Computed values

- La1 Pb2 Pt1 Si1 (space group I4mm, #107), -1.2% uniaxial strain along [110]: PET-OMAD-S (machine-learned potential) E(ε) − E(0) 0.603 meV per atom, applied uniaxial stress (σ > 0 for tension) -0.713 GPa
- F1 Mg6 N1 Si2 (space group Fm3̄m, #225), +0.8% biaxial strain in the (111) plane: PET-MAD-S 1.6 (machine-learned potential) E(ε) − E(0) 0.934 meV per atom, half-trace of the in-plane stress tensor (compression negative) 1.213 GPa
- O4 Rb3 Tc1 (space group I4̄2m, #121), -1% uniaxial strain along [100]: GGA-PBEsol E(ε) − E(0) 0.323 meV per atom, applied uniaxial stress (σ > 0 for tension) -0.480 GPa
- Hg1 In1 Pd10 Se2 (space group I4/mmm, #139), -1% biaxial strain in the (001) plane: PET-MAD-S 1.6 (machine-learned potential) E(ε) − E(0) 1.527 meV per atom, half-trace of the in-plane stress tensor (compression negative) -1.483 GPa